r2SCAN+rVV10 shifted to the HSE06 gap gives Ba2LaAlS5 [Cmc21] a long-wavelength index of refraction of 2.22, a high-frequency relative permittivity of 4.95, a real refractive index (589 nm) of 2.32, a birefringence Δn at long wavelengths of 0.044, a birefringence (λ = 589 nm) of 0.050 and an Abbe's number of 17.

r2SCAN shifted to the HSE06 gap predicts that Na1 O4 P1 Ra1 [#156] has a long-wavelength index of refraction of 1.67, a high-frequency relative permittivity of 2.77, a real refractive index (589 nm) of 1.68, a birefringence Δn at long wavelengths of 0.015, a birefringence (λ = 589 nm) of 0.016 and an Abbe's number of 69.

r2SCAN shifted to the HSE06 gap gives Ag1 Ba1 F6 Ir1 [#149] a long-wavelength index of refraction of 1.58, a high-frequency relative permittivity of 2.50, a real refractive index (589 nm) of 1.60, a birefringence Δn at long wavelengths of 0.021, a birefringence (λ = 589 nm) of 0.024 and an Abbe's number of 52.

r2SCAN+U shifted to the HSE06 gap predicts that MgNiCrO(PO4)2 [Pnma] has a long-wavelength index of refraction of 1.84, a high-frequency relative permittivity of 3.40, a real refractive index (589 nm) of 1.92, a birefringence Δn at long wavelengths of 0.165, a birefringence (λ = 589 nm) of 0.263 and a direct absorption onset at α = 1 μm⁻¹ of 2.71 eV.

r2SCAN+U shifted to the HSE06 gap predicts that Ca1 F9 Ni2 Tl3 [#164] has a long-wavelength index of refraction of 1.79, a high-frequency relative permittivity of 3.20, a real refractive index (589 nm) of 1.82, a birefringence Δn at long wavelengths of 0.001, a birefringence (λ = 589 nm) of 0.001 and an Abbe's number of 36.

r2SCAN shifted to the HSE06 gap + SOC predicts that HgCd4F10 [R-3m] has a long-wavelength index of refraction of 1.63, a high-frequency relative permittivity of 2.66, a real refractive index (589 nm) of 1.65, a birefringence Δn at long wavelengths of 0.000, a birefringence (λ = 589 nm) of 0.001 and an Abbe's number of 51.

r2SCAN+rVV10 shifted to the HSE06 gap predicts that Lu1 Mn1 Rb1 S3 [#63] has a long-wavelength index of refraction of 2.18, a high-frequency relative permittivity of 4.77, a real refractive index (589 nm) of 2.29, a birefringence Δn at long wavelengths of 0.190, a birefringence (λ = 589 nm) of 0.248 and an Abbe's number of 14.

r2SCAN+U shifted to the HSE06 gap predicts that Ba2 Cs1 O5 U1 [#71] has a long-wavelength index of refraction of 1.92, a high-frequency relative permittivity of 3.68, a real refractive index (589 nm) of 1.96, a birefringence Δn at long wavelengths of 0.077, a birefringence (λ = 589 nm) of 0.082 and an Abbe's number of 34.

r2SCAN+rVV10 shifted to the HSE06 gap predicts that C8H14N6S2Zn [P-1] has a long-wavelength index of refraction of 1.96, a high-frequency relative permittivity of 3.84, a real refractive index (589 nm) of 2.19, a birefringence Δn at long wavelengths of 0.591, a birefringence (λ = 589 nm) of 1.019 and a direct absorption onset at α = 1 μm⁻¹ of 2.66 eV.

r2SCAN+rVV10 shifted to the HSE06 gap gives C12H16Cl3Cu3N4 [#2] a long-wavelength index of refraction of 1.89, a high-frequency relative permittivity of 3.57, a real refractive index (589 nm) of 2.03, a birefringence Δn at long wavelengths of 0.306, a birefringence (λ = 589 nm) of 0.523 and a direct absorption onset at α = 1 μm⁻¹ of 2.53 eV.

r2SCAN shifted to the HSE06 gap predicts that C1 Cl1 I1 N2 Sr2 [#8] has a long-wavelength index of refraction of 1.81, a high-frequency relative permittivity of 3.27, a real refractive index (589 nm) of 1.84, a birefringence Δn at long wavelengths of 0.213, a birefringence (λ = 589 nm) of 0.233 and an Abbe's number of 31.

r2SCAN+U shifted to the HSE06 gap predicts that Cr1 Cs1 O4 Sr1 [#11] has a long-wavelength index of refraction of 1.77, a high-frequency relative permittivity of 3.13, a real refractive index (589 nm) of 1.81, a birefringence Δn at long wavelengths of 0.041, a birefringence (λ = 589 nm) of 0.033 and a direct absorption onset at α = 1 μm⁻¹ of 2.52 eV.

r2SCAN+rVV10 shifted to the HSE06 gap predicts that Cu1 F20 Sb2 Xe4 [#82] has a long-wavelength index of refraction of 1.52, a high-frequency relative permittivity of 2.32, a real refractive index (589 nm) of 1.54, a birefringence Δn at long wavelengths of 0.009, a birefringence (λ = 589 nm) of 0.011 and an Abbe's number of 56.

r2SCAN+rVV10 shifted to the HSE06 gap gives Cd1 F2 O2 Pb2 [#12] a long-wavelength index of refraction of 2.06, a high-frequency relative permittivity of 4.23, a real refractive index (589 nm) of 2.13, a birefringence Δn at long wavelengths of 0.090, a birefringence (λ = 589 nm) of 0.123 and an Abbe's number of 18.

r2SCAN+U shifted to the HSE06 gap predicts that ZnCr2PaO8 [F222] has a long-wavelength index of refraction of 2.32, a high-frequency relative permittivity of 5.40, a real refractive index (589 nm) of 2.83, a birefringence Δn at long wavelengths of 0.300, a birefringence (λ = 589 nm) of 1.057 and a direct absorption onset at α = 1 μm⁻¹ of 2.20 eV.

r2SCAN shifted to the HSE06 gap + SOC predicts that BiAsO3 [P21/m] has a long-wavelength index of refraction of 2.23, a high-frequency relative permittivity of 4.97, a real refractive index (589 nm) of 2.34, a birefringence Δn at long wavelengths of 0.130, a birefringence (λ = 589 nm) of 0.165 and a direct absorption onset at α = 1 μm⁻¹ of 3.41 eV.

r2SCAN+rVV10 shifted to the HSE06 gap predicts that Bi1 F1 I2 [#71] has a long-wavelength index of refraction of 2.43, a high-frequency relative permittivity of 5.92, a real refractive index (589 nm) of 2.67, a birefringence Δn at long wavelengths of 0.820, a birefringence (λ = 589 nm) of 1.094 and an Abbe's number of 7.3.

r2SCAN+rVV10 shifted to the HSE06 gap predicts that As1 K2 P2 [#69] has a long-wavelength index of refraction of 2.64, a high-frequency relative permittivity of 6.96, a real refractive index (589 nm) of 3.13, a birefringence Δn at long wavelengths of 0.904, a birefringence (λ = 589 nm) of 2.523 and a direct absorption onset at α = 1 μm⁻¹ of 1.36 eV.

r2SCAN+rVV10 shifted to the HSE06 gap gives P7 Rb1 [#57] a long-wavelength index of refraction of 2.66, a high-frequency relative permittivity of 7.06, a real refractive index (589 nm) of 2.91, a birefringence Δn at long wavelengths of 0.183, a birefringence (λ = 589 nm) of 0.302 and a direct absorption onset at α = 1 μm⁻¹ of 2.57 eV.

r2SCAN+rVV10 shifted to the HSE06 gap gives C17H14O5S [P-1] a long-wavelength index of refraction of 1.78, a high-frequency relative permittivity of 3.17, a real refractive index (589 nm) of 1.84, a birefringence Δn at long wavelengths of 0.385, a birefringence (λ = 589 nm) of 0.461 and an Abbe's number of 16.

r2SCAN shifted to the HSE06 gap predicts that Eu2Si2O7 [Pnma] has a long-wavelength index of refraction of 1.76, a high-frequency relative permittivity of 3.10, a real refractive index (589 nm) of 1.80, a birefringence Δn at long wavelengths of 0.026, a birefringence (λ = 589 nm) of 0.032 and an Abbe's number of 22.

r2SCAN+U shifted to the HSE06 gap gives Bi2 Ni1 O6 Tc1 [#14] a long-wavelength index of refraction of 2.57, a high-frequency relative permittivity of 6.61, a real refractive index (589 nm) of 2.71, a birefringence Δn at long wavelengths of 0.033, a birefringence (λ = 589 nm) of 0.045 and a direct absorption onset at α = 1 μm⁻¹ of 3.10 eV.

r2SCAN shifted to the HSE06 gap gives ScCrS3 [R-3] a long-wavelength index of refraction of 2.92, a high-frequency relative permittivity of 8.52, a real refractive index (589 nm) of 3.80, a birefringence Δn at long wavelengths of 0.023, a birefringence (λ = 589 nm) of 0.007 and a direct absorption onset at α = 1 μm⁻¹ of 2.04 eV.

r2SCAN+rVV10 shifted to the HSE06 gap gives Cl6 K1 Sb1 [#15] a long-wavelength index of refraction of 1.77, a high-frequency relative permittivity of 3.15, a real refractive index (589 nm) of 1.82, a birefringence Δn at long wavelengths of 0.015, a birefringence (λ = 589 nm) of 0.021 and an Abbe's number of 21.

r2SCAN shifted to the HSE06 gap predicts that Cs4 F19 H2 Hf3 Na1 [#11] has a long-wavelength index of refraction of 1.48, a high-frequency relative permittivity of 2.18, a real refractive index (589 nm) of 1.49, a birefringence Δn at long wavelengths of 0.016, a birefringence (λ = 589 nm) of 0.017 and an Abbe's number of 91.

r2SCAN shifted to the HSE06 gap gives SnTa2O6 [C2/m] a long-wavelength index of refraction of 2.17, a high-frequency relative permittivity of 4.73, a real refractive index (589 nm) of 2.26, a birefringence Δn at long wavelengths of 0.206, a birefringence (λ = 589 nm) of 0.242 and an Abbe's number of 18. When SnTa2O6 (C2/c) is measured, the refractive index is 2.388 (at 589 nm, least principal value).

r2SCAN+rVV10 shifted to the HSE06 gap predicts that ZnIn2SeS3 [P2/m] has a long-wavelength index of refraction of 2.48, a high-frequency relative permittivity of 6.13, a real refractive index (589 nm) of 2.68, a birefringence Δn at long wavelengths of 0.059, a birefringence (λ = 589 nm) of 0.050 and a direct absorption onset at α = 1 μm⁻¹ of 2.33 eV.

r2SCAN+rVV10 shifted to the HSE06 gap predicts that C18H10CrO5 [#2] has a long-wavelength index of refraction of 1.96, a high-frequency relative permittivity of 3.84, a real refractive index (589 nm) of 2.08, a birefringence Δn at long wavelengths of 0.249, a birefringence (λ = 589 nm) of 0.313 and an Abbe's number of 7.7.

r2SCAN+rVV10 shifted to the HSE06 gap predicts that S6 Sn1 Te2 [#12] has a long-wavelength index of refraction of 3.49, a high-frequency relative permittivity of 12.2, a real refractive index (589 nm) of 4.36, a birefringence Δn at long wavelengths of 0.500, a birefringence (λ = 589 nm) of 1.159 and a direct absorption onset at α = 1 μm⁻¹ of 1.50 eV.

r2SCAN shifted to the HSE06 gap gives Ag1 Be1 F5 K1 [#15] a long-wavelength index of refraction of 1.62, a high-frequency relative permittivity of 2.61, a real refractive index (589 nm) of 1.72, a birefringence Δn at long wavelengths of 0.367, a birefringence (λ = 589 nm) of 0.582 and a direct absorption onset at α = 1 μm⁻¹ of 3.04 eV.

r2SCAN shifted to the HSE06 gap predicts that Ba(IO3)2·H2O [#15] has a long-wavelength index of refraction of 1.84, a high-frequency relative permittivity of 3.40, a real refractive index (589 nm) of 1.88, a birefringence Δn at long wavelengths of 0.121, a birefringence (λ = 589 nm) of 0.133 and an Abbe's number of 32.

r2SCAN shifted to the HSE06 gap predicts that CaZn2(AsO4)2 [P-1] has a long-wavelength index of refraction of 1.72, a high-frequency relative permittivity of 2.96, a real refractive index (589 nm) of 1.74, a birefringence Δn at long wavelengths of 0.048, a birefringence (λ = 589 nm) of 0.049 and an Abbe's number of 48.